Simulation summary

At the AM05 level, the (11-20) surface plane of alpha-iron(III) oxide (R-3c) (9.4 Å thick layer) shows a net magnetic moment μ of 1.25 Bohr magnetons per atom.
At the DFT (r2SCAN) level, a neutral Hg vacancy (site 3 of 3) in CdHg3ZnS5 (Cm) (30-atom cell) shows a mean radial displacement of the defect's first coordination shell (positive outward) of -0.157 Å and a maximum host-atom displacement of 0.190 Å.